Computed values

| compound | symmetry | functional | ω_LO,max [cm⁻¹] |
|---|---|---|---|
| InVTe2O8 | No. 14 | r2SCAN and r2SCAN+rVV10 | 992 |
| Ca8N4Se | No. 216 | r²SCAN | 458 |